DFT results

Ba2YbAl2O6 [R-3m] / r2SCAN meta-GGA / B_0: 105 GPa
CoFeGe₂ [P2₁] / r2SCAN meta-GGA / largest site-resolved magnetic moment: 1.95 Bohr magnetons / μ_0M: 0.00 T / absolute spin polarisation at the Fermi level: 0.00 % / FM stabilisation energy against the most favourable competing order: -27 meV per magnetic atom
Ba₂OS [R-3m] / r²SCAN+rVV10 / calculated bandgap: 2.35 eV
NiAs-type BeTe [P63/mmc], (11-20) surface / r²SCAN+rVV10 / surface energy per unit area: 0.24 J m-2
ZnTc2O8 [P-3] / vdW-DF3-opt2 / magnetic moment: 0.00 μ_B/atom
Zr₃Sc₂N₄ [P-3m1] / r²SCAN, for the best-conducting or the mean polarisation (remark: above a zero of ε1 at 0.38 eV that is too damped to count) / lowest plasmon energy for the most conductive or the average polarisation: 14.71 eV
SnHfO₄ [Cmmm], temperature: 300 / HSE06 hybrid DFT / largest principal value of the lattice thermal conductivity tensor at room temperature (HSE06, phonon BTE): 47.73 W/m·K / isotopically pure mean κ_L at room temperature (HSE06, BTE): 34.33 W/m·K / 4-phonon scattering normalised by total scattering for heat-transporting modes at room temperature (phonon Boltzmann equation, HSE06 hybrid DFT): 3.4 % / cutoff MFP giving half of the total lattice thermal conductivity at room temperature by the BTE with the HSE06 hybrid functional: 77.6 nm / lattice thermal conductivity along the a axis at room temperature from the Boltzmann transport equation with HSE06: 25.38 W/m·K / BTE-calculated LTC along the b axis at room temperature using HSE06: 27.98 W/m·K
CdLi₂Br₄ [Cmmm] / r²SCAN+rVV10 / ω_max(Γ) without LO-TO splitting: 307 cm^-1 / frequency of the most intense Raman mode in the 120–400 cm⁻¹ range: 152 cm^-1 / Raman scattering efficiency of the strongest peak in the 120–400 cm⁻¹ range: 280.9 10⁻⁹ per cm and steradian / Raman area ratio A_peak/A_total (strongest peak within 120–400 cm⁻¹ over full spectrum): 63 % / total Raman scattering efficiency in the 120–400 cm⁻¹ range (excluding LO modes): 358.5 10⁻⁹ per cm and steradian
TeSeO4 [Ima2] / G0W0 with the Bethe-Salpeter equation (from r²SCAN) (remark: estimated for the indirect exciton, with the direct one at 4.47 eV) / calculated optical bandgap at the G0W0/BSE level: 4.35 eV
In₃Ag₂CuMg₈ [P4/mmm] / r2SCAN meta-GGA / shear modulus: 22 GPa / Young's modulus E: 59 GPa
Ni₂La₂O₅ [C2/c] / r²SCAN+U / mass density: 6.89 g/cm3 / signed distance to the hull of all other phases (positive above): 92 meV per atom
AlGaSiO₄ [R3c] / r2SCAN meta-GGA / shear modulus: 26 GPa / Young's modulus E: 60 GPa
ZnBaPF [P4/nmm] / HSE06 hybrid DFT / heat of formation: -2.03 eV per atom
(0001)-oriented Mo₃Mg₂O₈ surface [P6₃mc] / r²SCAN+U (remark: may be polar) / surface energy per unit area: 1.36 J m-2
PtHgZn [I4mm] / G0W0@r²SCAN / excited-electron lifetime at 2 eV from one-shot GW: 13.1 fs / mean free path for inelastic scattering of 2 eV electrons at the G0W0 level: 14.1 nm / mean free path for inelastic scattering of 5 eV electrons at the G0W0 level: 3.5 nm / G0W0 quasiparticle lifetime of holes 2 eV below the Fermi level: 11.1 fs / inelastic mean free path (IMFP) of 2 eV holes from G₀W₀: 3.7 nm
(310)-oriented NiFe₃ surface [Pm-3n] / r2SCAN meta-GGA / surface energy per unit area: 2.44 J m-2